r²SCAN on HSE06 geometries run on wurtzite AlN [P63mc], vanadium (V, which isn't a vacancy) on Al's site, charge -1, spin 3/2, about C1 symmetry, nucleus: N with 3 Al at 1.83 to 1.85 Å and 1 V at 2.07 Å, 2.07 Å from the atom with the most spin finished: ¹⁴N nuclear quadrupole coupling constant = 0.24 MHz, Voronoi spin population of the atom = 0.065 electrons